Compound & Space group & System & Theory & Result \\
\hline
rhombohedral Ba$_2$IrNi$_2$ & R$\bar{3}$m & - & r2SCAN+rVV10 & volume 28.9 Å³ per atom \\
Mn2Si & P4/nmm & (001) surface & r2SCAN meta-GGA & surface energy 1.32 J/m² \\
orthorhombic F$_2$O & Imm2 & - & the Bethe-Salpeter equation for an X-ray absorption spectrum (on r2SCAN's bands) & cross-section at the first peak of the F K edge by the Bethe-Salpeter equation 5.37 Mb \\
cubic CaH$_6$Ni$_2$Sr & Fm$\bar{3}$m & - & r2SCAN, from the optical spectrum & plasma energy of the free electrons 5.04 eV \\
tetragonal BaSe$_2$ & I4/mcm & - & r2SCAN+rVV10 & formation energy -1.63 eV per atom \\
tetragonal Si$_2$W & I4/mmm & - & r2SCAN meta-GGA & least plasma energy over polarisations 2.62 eV; ratio of the second-greatest to the greatest of the three principal plasma energies 0.89; share of sunlight that a flat surface absorbs 57 %; transmittance of daylight through a film 10 nm thick 26 %; plasmonic quality −ε1/ε2 at 633 nm 0.00; reflectance at 633 nm 44 % \\
rhombohedral Cu$_4$Ge$_3$O$_8$ & R$\bar{3}$m & temperature: 600, bands: hse06, doping: 21 & Boltzmann transport with scattering in proportion to the density of states (r2SCAN's bands fitted to HSE06's, with spin-orbit coupling) & Seebeck coefficient with 10²¹ holes per cm³ at 600 K, with scattering in proportion to the density of states 185 μV/K \\
hexagonal BGeNaO$_3$ & P6$_3$ & - & HSE06 hybrid DFT & static dielectric constant 4.8 \\